Computed values

MACE-MPA-0 (machine-learned potential) gives BaSrPd2P2 (P-3m1, no. 164) an elastic constant C44 of 26.36 GPa, a Poisson's ratio (Hill average) of 0.319, a longitudinal speed of sound in a polycrystal of 4.302 km/s, a transverse speed of sound in a polycrystal of 2.218 km/s and an elastic Debye temperature of 258.6 K.

PET-MAD-S 1.6+D3(BJ) (machine-learned potential) gives the Se_P defect in In4PAs3 (Pm, no. 6) (substituted fraction x = 1/4) a substitution energy of -0.66 eV.

DFT-HSE06 predicts that the (001) surface of YCo4Sn6 (I-42m) (4.6 Å film) has a work function of 4.57 eV.

PET-MAD-S 1.6 (machine-learned potential) predicts that CdHgZn2Se4 (Pm) has a transverse speed of sound in a polycrystal of 1.845 km/s and an elastic Debye temperature of 208.4 K.